First-principles data

formula  space group  case  theory  remark  result
PtAu$_{2}$  No. 12  [100] axis strained uniaxially by -2.4%  DFT-PBEsol  doubtful  energy relative to the unstrained cell 1.645 meV/atom
PbSi3CGe3  Pmm2  +3.6% biaxial strain in the (100) plane, other dimensions held  DFT-HSE06  -  energy relative to the unstrained cell 32.93 meV/atom; mean in-plane stress, positive in tension 6.633 GPa
Au  -  [001] axis strained uniaxially by -3%  EAM (force field)  -  energy relative to the unstrained cell 1.381 meV/atom; uniaxial stress, positive in tension -0.610 GPa
Ba4SeTe3  Cmmm  +1.6% biaxial strain in the (001) plane, other dimensions held  DFT-r2SCAN  -  energy relative to the unstrained cell 4.940 meV/atom; mean in-plane stress, positive in tension 1.131 GPa